Task: estimate the DFT-HSE06 result for a two-Si-backed N dangling-bond trap near Si3N4 on polar-face GaN (2.7 Å into amorphous Si3N4 from interface 1 (Ga face, (0001), of GaN)) (remark: one site in one model; the glass itself may hold the carrier; the carrier is trapped on other atoms nearby; this method missed its lab check).
Answer: (+1/0) charge transition level above the VBM of GaN 0.67 eV

Task: estimate the DFT-r2SCAN result for a near-interface interstitial H atom in the HfO2-on-GaN(0001) stack (5.1 Å from interface 2 toward the GaN bulk, N-polar GaN(000-1) in contact with HfO2, +1 charge state bonded to 1 N, -1 charge state bonded to 3 Ga) (remark: one site in one model; one charge is only metastable; the same calculation in HSE06 missed its lab check).
Answer: (+1/0) charge transition level above the VBM of GaN 3.55 eV and (+1/-1) charge transition level above the VBM of GaN 2.42 eV

Q: What does DFT-r2SCAN give for a V_O–2H complex near the interface of SiO2 on the polar GaN faces (1.4 Å into amorphous SiO2 from interface 2 (N face, (000-1), of GaN)) (remark: one site in one model; includes a wider rearrangement of the stack; the same calculation in HSE06 missed its lab check)?
A: The (+2/0) charge transition level above the VBM of GaN is 1.77 eV.

Task: estimate the DFT-r2SCAN result for an Al vacancy near the interface of Al0.25Ga0.75N strained in-plane to the GaN(0001) lattice (GaN (000-1) N-face against Al0.25Ga0.75N, interface 2, 3.5 Å into Al0.25Ga0.75N, site bonded to 4 N) (remark: one site in one model; one charge is only metastable; a broken-symmetry spin state; the same calculation in HSE06 missed its lab check).
Answer: (+1/0) charge transition level above the VBM of GaN -0.01 eV